Computed values

Ba4HfSnRu2O12 (space group R-3m) by r²SCAN => total magnetic moment per atom 0.20 μB/atom
Mg2ZnO3 (space group Cmc21), (100) surface, 14.7 Å film by rigid-ion Morse (force field) => surface energy σ 1.27 J/m^2
Mg-Zr-Ni compound MgZrNi2 (space group Amm2), (010) facet, 10.1 Å film by LDA => density of states N(E) averaged over approximately EF ± 0.2 eV 0.815 states/eV per atom
barium zinc phosphide (BaZn3P3) (space group Pm-3n), Cd substituting for Zn, 1 in 12 by r²SCAN+SOC => density of states N(E) averaged over approximately EF ± 0.4 eV 0.180 states/eV per atom